Calculations on an O atom (bonded to 1 Ga and 2 Zn at 1.83 to 1.90 Å) in low-density non-crystalline InGaZnO4 (mass density 5.53 g/cm³) (undefected host, quenched structure no. 4) with HSE06 on r2SCAN geometries (remark: such values missed their lab check; a learned potential made the glass) yield a NQCC C_Q for ¹⁷O of 5.57 MHz.